DFT results

orthorhombic La4Ru2Rh (Fdd2)
functional: r²SCAN
resistivity × MFP, worst axis: 42.0 ×10⁻¹⁶ Ω m²

Ti6GaSn (Pm-3)
functional: r²SCAN
real part ε1 of the complex permittivity for 633 nm light: 0.73
imaginary part of the dielectric function at 633 nm: 25

monoclinic Ca2PCl (C2/c)
functional: r²SCAN+rVV10 shifted to the HSE06 gap
RI (long-wavelength limit): 2.31
high-frequency dielectric constant ε∞: 5.33
589 nm refractive index: 2.55
birefringence Δn at long wavelengths: 0.054
Δn(589 nm): 0.155
direct absorption edge (α = 1 μm⁻¹): 2.42 eV

orthorhombic Mo2O3F (Cmcm)
functional: r²SCAN+U
plasma energy: 1.22 eV
RMS Fermi velocity: 2.84 ×10⁵ m/s
interconnect figure of merit ρλ: 103 ×10⁻¹⁶ Ω m²
lowest free-carrier plasma energy: 0.62 eV
maximum plasma energy ħω_p: 1.77 eV
figure of merit ρλ along the optimal transport axis: 57.7 ×10⁻¹⁶ Ω m²

LaFe2C2 (Fddd)
functional: r²SCAN
closest Fe–C contact distance: 1.96 Å
closest La–C contact distance: 2.81 Å

SrAgScS3 (P21/m)
functional: r²SCAN
volume per atom: 22 Å^3/atom

triclinic Cu3Au3Zn8 (P-1)
functional: r²SCAN
plasma energy: 6.16 eV
RMS Fermi velocity: 9.09 ×10⁵ m/s
interconnect figure of merit ρλ: 12.5 ×10⁻¹⁶ Ω m²
lowest free-carrier plasma energy: 5.40 eV
maximum plasma energy ħω_p: 6.97 eV
figure of merit ρλ along the optimal transport axis: 10.1 ×10⁻¹⁶ Ω m²

NaAg2F4 (I41/amd)
functional: r²SCAN
Vzz(F): 7.68 ×10²¹ V/m²
asymmetry parameter of the electric field gradient at F: 0.42

monoclinic CuAuSe3S (P21/m)
functional: r²SCAN+SOC
SOC-induced valence-band spin splitting: 0.00 meV
spin-splitting coefficient αVB: 0.00 eV Å
spin-orbit-induced spin splitting in the conduction band: 0.00 meV
coefficient α of the linear-in-k spin splitting in the conduction band: 0.00 eV Å

orthorhombic ZrTaB3 (Cmcm)
functional: r²SCAN
DOS(EF): 0.14 per eV per atom

orthorhombic Y3NS3 (Pnma)
functional: r²SCAN
effective mass of electrons along the crystallographic b axis: 0.28 m_e
conduction-band effective mass along c: 0.96 m_e
effective electron mass in the a direction: 1.3 m_e

triclinic Li5MnO4 (P-1)
functional: r²SCAN+U
n-type DOS effective mass: 4.2 m_e
effective conduction band density of states (300 K): 2.1e+20 per cm³
E(next same-spin CB) − E(lowest CB): 1.30 eV
hole effective mass mh*: 4.3 m_e
density of states effective mass of holes: 8.4 m_e
effective density of states at the valence band edge at room temperature: 6.1e+20 per cm³

triclinic C19H14Cl2O2 (P-1)
functional: HSE
computed band gap: 4.5 eV

tetragonal LaSc2Cu (P4/mmm)
functional: r²SCAN
Bader partial charge averaged over La sites: -0.22 e
Bader partial charge averaged over Sc sites: 1.10 e
Bader partial charge averaged over Cu sites: -1.99 e

orthorhombic Mn3FeRh2As3 (Amm2)
functional: r²SCAN
computed band gap: 0.0 eV

orthorhombic Ta3Mo3B4 (Amm2)
functional: r²SCAN
Bader partial charge averaged over Ta sites: 1.32 e
Bader partial charge averaged over Mo sites: 0.31 e
Bader partial charge averaged over B sites: -1.22 e